Compound & Case & Theory & Defect formation energy [eV] \\
\hline
columbite TiO$_2$ & neutral point defect v$_{Ti}$, 24-atom simulation cell, O-rich chemical potentials & SevenNet-l3i5+D3(BJ) (machine-learned potential) & 5.90 \\